Simulation summary

bare iridium(111) versus amorphous HfO2, OH coverage 6.7 nm⁻², initial uptake of MoO2Cl2 with no inhibitor, precursor pressure at the surface 10 Pa by transition-state theory on rev-vdW-DF2//r2SCAN+rVV10 (no better than guessing on published processes) (remark: this method missed its lab check on sticking probabilities; first steps on ideal surfaces, not a film's selectivity; one patch of a glass that a learned potential made; this approach missed its lab check on selectivity; uptake on Ir(111) may be too high) => lg of the substrate-to-substrate uptake rate ratio, Ir(111) divided by HfO2, T = 250 °C -0.1
two-atom system of uncharged P and Os in free space, μ < 0 if Os is δ−, lowest-energy electronic solution found by scalar-relativistic r2SCAN => μ(R = 0.25 Å) -2.42 D, μ(R = 0.3 Å) -3.69 D, μ(R = 0.35 Å) -3.93 D, μ(R = 0.4 Å) -3.02 D, μ(R = 0.45 Å) -2.31 D, μ(R = 0.5 Å) -1.94 D